Sc6SiAs2Se3 [C2/m] | DFT (r2SCAN) | unscreened plasma energy of free electrons: 4.03 eV | least unscreened plasma energy over polarisations: 3.79 eV | lowest plasmon: 17.77 eV | sunlight absorbed by an opaque piece: 60 % | daylight through a 10 nm film: 41 % | width of hyperbolic range: 0.00 eV
InTaNi2 [P4/mmm] | DFT (r2SCAN) | mean Bader basin volume (Ni): 14.1 Å³ | mean Bader basin volume (Ta): 13.6 Å³ | mean Bader basin volume (In): 18.1 Å³
Al2Y3Si4 [C2/m] | DFT (r2SCAN) | volume: 19.7 Å³/atom
Ir3Y4 [R-3m] | DFT (r2SCAN) | electrons per atom (filled shells, Y 4d): 2.1 | band centre from the Fermi level (filled shells, Y 4d): -2.37 eV | electrons per atom (filled shells, Ir 5d): 8.1 | band centre from the Fermi level (filled shells, Ir 5d): -2.43 eV
KGaUCl6 [P-31c] | hybrid DFT (HSE06) | sizes of the largest moments within atomic spheres (U): 1.88 μB
AgIrMg2 [P4/mmm] | DFT (r2SCAN) | mean Bader basin volume (Mg): 5.4 Å³ | mean Bader basin volume (Ir): 28.4 Å³ | mean Bader basin volume (Ag): 25.9 Å³
BiAg2Mg [P4/mmm] | DFT (r2SCAN) | interband ε2 (0.5 eV): 24 | interband ε2 (0.75 eV): 29 | interband ε2 (1 eV): 21 | interband ε2 (1.25 eV): 24 | interband ε2 (1.5 eV): 31 | interband ε2 (2 eV): 40
CoRhSe4 [P2/m] | r2SCAN+rVV10 | wavelength (dip in reflectance): 660 nm | reflectance (dip in reflectance): 46 %
SnAu3Y4 [Pmm2] | DFT (r2SCAN) | electrons per atom (filled shells, Y 4d): 2.0 | band centre from the Fermi level (filled shells, Y 4d): -2.23 eV | electrons per atom (filled shells, Au 5d): 9.5 | band centre from the Fermi level (filled shells, Au 5d): -5.08 eV | electrons per atom (filled shells, Sn 5s): 1.4 | band centre from the Fermi level (filled shells, Sn 5s): -7.61 eV
Ni2Mg3 [R-3] | DFT (r2SCAN) (remark: metallic, and in good metals electrons carry most of the heat) | bulk over shear modulus: 2.34 | longitudinal sound speed: 5.20 km/s | transverse sound speed: 2.71 km/s | mean sound speed: 3.04 km/s | Debye temperature: 358 K | minimum lattice thermal conductivity: 0.93 W/(m K)
ScRh4Sn3 [I4/mmm] | DFT (r2SCAN) | electrons per atom (filled shells, Sc 3d): 1.8 | band centre from the Fermi level (filled shells, Sc 3d): -3.02 eV | electrons per atom (filled shells, Rh 4d): 8.5 | band centre from the Fermi level (filled shells, Rh 4d): -2.98 eV | electrons per atom (filled shells, Sn 5s): 1.3 | band centre from the Fermi level (filled shells, Sn 5s): -8.90 eV
BiMnFeCmO6 [P21] | r2SCAN+U | energy of formation: -2.15 eV/atom